Within LAK on r2SCAN geometries, an O atom (bonded to 1 In, 2 Ga and 1 Zn; 2.64 Å from the defect) at an O vacancy holding two H (charge 0; as two H on metals; the missing O was bonded to 1 In, 1 Ga and 1 Zn; nearest metals Ga at 1.9 Å, Zn at 2.3 Å, In at 2.5 Å, Ga at 2.8 Å and Ga at 3.1 Å) in glassy InGaZnO4 (remark: such values missed their lab check; a learned potential made the glass; includes a lasting rearrangement of the glass) is found to have a ¹⁷O C_Q of 2.68 MHz.
Within HSE06 on r2SCAN geometries, an O atom (bonded to 1 In and 2 Ga; 2.77 Å from the defect) at interstitial H (charge -1; as H on metal; nearest metals Ga at 1.6 Å, In at 2.2 Å, Ga at 3.0 Å, Zn at 3.0 Å and Ga at 3.3 Å) in amorphous multicomponent oxide with In, Ga and Zn cations in a mole ratio of 2:3:1 (remark: such values missed their lab check; a learned potential made the glass; usually not the lowest form at this charge; includes a lasting rearrangement of the glass) is found to have a ¹⁷O C_Q of 5.03 MHz.